DFT results

As2CaCu2Sr (space group No. 164) was studied in PET-OMAD-S (machine-learned potential) (remark: without LO-TO splitting), where its highest-frequency Γ mode without LO–TO splitting equals 226 cm^-1.
AgCo3Cu2 (space group No. 156) was studied in MACE-MPA-0 (machine-learned potential) (remark: without LO-TO splitting), where its highest-frequency Γ mode without LO–TO splitting equals 236 cm^-1.
Within DFT-LDA, CuInLi2 (space group No. 216) (remark: without LO-TO splitting) is found to have a highest-frequency Γ mode without LO–TO splitting of 430 cm^-1.
Within PET-OMat-S (machine-learned potential), Mo3Ni5 (space group No. 25) (remark: without LO-TO splitting) is found to have a highest-frequency Γ mode without LO–TO splitting of 254 cm^-1.